- delafossite CuInO2 (space group R-3m): DFT (r2SCAN) electron effective mass 0.51 electron masses
- Br4HgMn (space group R-3m): r2SCAN+U+rVV10 electron effective mass 0.50 electron masses
- HfO6SnSr2 (space group P2_1/c): DFT (r2SCAN) electron effective mass 0.42 electron masses
- BBe2N5W2 (space group R3m): DFT (r2SCAN) electron effective mass 1.41 electron masses
- rhombohedral molybdenum(IV) sulfide: DFT (r2SCAN) electron effective mass 0.60 electron masses; vs experiment: MoS2 (P63/mmc): electron mass = 0.85 m_e (approximate, electron-doped surface layer, density of order 1e13 cm-2, ARPES)
- Cl6HfZr2 (space group Cm): r2SCAN+rVV10 electron effective mass 0.80 electron masses
- As2HgO6 (space group P-31m): DFT (r2SCAN) electron effective mass 0.23 electron masses
- silver tantalate (AgTaO3) (space group R-3c): r2SCAN+rVV10 electron effective mass 0.49 electron masses
- AsCa3Cl3 (space group Pm-3m): HSE06 with spin-orbit coupling where it matters electron effective mass 0.53 electron masses
- BFN (Ba2FeNbO6) (space group P4/mmm): DFT (r2SCAN) electron effective mass 0.47 electron masses
- GeHg2O4 (space group Fddd): DFT (r2SCAN) electron effective mass 0.42 electron masses
- rock-salt BaTe (space group Fm-3m): r2SCAN+rVV10 electron effective mass 0.38 electron masses
- magnesium selenide (MgSe) (space group P6_3/mmc): DFT (r2SCAN) electron effective mass 0.36 electron masses
- CdGe2O6Zn (space group R3): DFT (r2SCAN) electron effective mass 0.25 electron masses
- rubidium metatitanate (Rb2TiO3) (space group Cmcm): DFT (r2SCAN) electron effective mass 1.51 electron masses
- As2CaMg5Sb2 (space group P-3m1): r2SCAN+rVV10 electron effective mass 0.37 electron masses
- CuNbS5Sn (space group P2_1/m): r2SCAN+rVV10 electron effective mass 0.66 electron masses
- B3 aluminum antimonide: r2SCAN+rVV10 electron effective mass 0.35 electron masses; vs experiment: electron mass = 0.3 m_e (approximate)
- Ca3Se4Sn (space group Pm-3m): r2SCAN+rVV10 electron effective mass 0.19 electron masses
- InO8Sb2Y (space group P2/c): DFT (r2SCAN) electron effective mass 0.32 electron masses
- rutile-type silicon dioxide: DFT (r2SCAN) electron effective mass 0.45 electron masses; vs experiment: SiO2 (amorphous): electron mass = 0.5 m_e (film, tunnelling effective mass, thermally grown thin oxide, Fowler-Nordheim tunnelling)
- gallium antimonate (GaSbO4) (space group P2_1/c): DFT (r2SCAN) electron effective mass 0.27 electron masses
- O3SnTi (space group R-3): DFT (r2SCAN) electron effective mass 1.76 electron masses
- InO10Sn2Ta3 (space group P4/mmm): DFT (r2SCAN) electron effective mass 0.58 electron masses
- Br4CaLu2Te2 (space group C2/m): r2SCAN+rVV10 electron effective mass 0.73 electron masses
- tungsten sulfoselenide (WSeS) (space group P-3m1): r2SCAN+rVV10, without spin-orbit coupling electron effective mass 0.57 electron masses
- AsCaLi (space group Pnma): r2SCAN, without spin-orbit coupling electron effective mass 0.63 electron masses
- AgH2PSe2 (space group C2/m): DFT (r2SCAN) electron effective mass 0.51 electron masses
- MnNbO4 (space group I4_1md): r2SCAN+rVV10 electron effective mass 5.11 electron masses
- Bi2CoHf2Ir (space group I-42d): r2SCAN+rVV10 electron effective mass 0.19 electron masses
- S4SnSr3 (space group Fmm2): DFT (r2SCAN) electron effective mass 0.41 electron masses
- Cu3In3Te4I4 (space group P-4): r2SCAN+rVV10 electron effective mass 0.17 electron masses